Computed values

formula; case; method; remark; result
NH2/NH-terminated β-Si3N4(0001) (6.0 and 6.0 nm⁻², respectively); reaction N-H* + ZrCp(NMe2)3 → N-Zr(NMe2)3* + CpH (first ligand exchange), A_cell = 1.50 nm²; transition-state theory on HSE06-D3(BJ)//r²SCAN+rVV10; "r2SCAN+rVV10 missed its lab check on barriers; a higher saddle may lie on the way"; "log10 k for the surface reaction of the adsorbed reactant (k in s⁻¹, 100 °C) -12.7; log10 k for the surface reaction of the adsorbed reactant (k in s⁻¹, 200 °C) -7.2; log10 k for the surface reaction of the adsorbed reactant (k in s⁻¹, 300 °C) -3.7; log10 k for the surface reaction of the adsorbed reactant (k in s⁻¹, 400 °C) -1.2"
a-SiO2 slab with a surface OH concentration of 4.1 per nm²; reaction O-H* + SiMe(NMe2)3 → O-SiMe(NMe2)2* + HNMe2 (first ligand exchange), A_cell = 1.45 nm²; transition-state theory on HSE06-D3(BJ)//r²SCAN+rVV10 with a ωB97M-V cluster correction; "r2SCAN+rVV10 missed its lab check on barriers; one patch of a glass that a learned potential made"; "log10 k for the surface reaction of the adsorbed reactant (k in s⁻¹, 100 °C) -0.1; log10 k for the surface reaction of the adsorbed reactant (k in s⁻¹, 200 °C) 2.7; log10 k for the surface reaction of the adsorbed reactant (k in s⁻¹, 300 °C) 4.5; log10 k for the surface reaction of the adsorbed reactant (k in s⁻¹, 400 °C) 5.7"
Si(100)-2×1 fully terminated by H–Si–Si–H dimers; reaction Si-H* + AlMe3 → Si-Me* + AlHMe2 (ligand's swap with surface hydrogen), A_cell = 1.18 nm²; transition-state theory on rev-vdW-DF2//r²SCAN+rVV10; not checked against measurements; "log10 k for the surface reaction of the adsorbed reactant (k in s⁻¹, 300 °C) 3.7; log10 k for the surface reaction of the adsorbed reactant (k in s⁻¹, 400 °C) 4.9"
otherwise H-covered Ge(001)-2×1; "reaction SnH3* + H* → SnH2* + H2(g) (elimination from an adsorbed fragment; the group's H leaves with the other site's H) at the two atoms of one dimer (Ge-SnH3 and Ge-H), 2.56 nm² cell"; transition-state theory on rev-vdW-DF2//r²SCAN+rVV10; not checked against measurements; "log k (base 10, s⁻¹), 300 °C 2.5; log k (base 10, s⁻¹), 400 °C 4.2; log k (base 10, s⁻¹), 500 °C 5.4"